| Crystal | Symmetry | System | Method | Remark | Surface formation energy [J/m^2] |
|---|---|---|---|---|---|
| Pt4Cu | I4/m, tetragonal | (110) facet, film 12.9 angstroms in thickness | MS-B86bl | doubtful: it includes the strain energy of another functional's geometry | 2.34 |